crystal & system & method & remark & result \\
\hline
Ti at the fcc Rh Σ9 (114)[11̄0] symmetric tilt GB & one segregated atom for every 1.23 nm² of boundary & DFT-PBEsol & the same calculation in r2SCAN missed its lab check & segregation energy at the preferred site with respect to the substitutional position in bulk Rh (negative = exothermic) -0.33 eV \\
Ge at the Rh(111)/β-Si₃N₄(0001) coincidence interface & solute at an Rh site, 1.1 Å from the interface plane, 1.56 nm² of interface per solute atom, matching 25:3 surface unit cells, rotated 30°, Si₃N₄ at 2% and 2% strain & DFT-r2SCAN & not checked against measurements; an idealized interface, with no sites tried inside the Si3N4 & solute binding energy relative to a substitutional site in bulk Rh, negative if bound -0.89 eV \\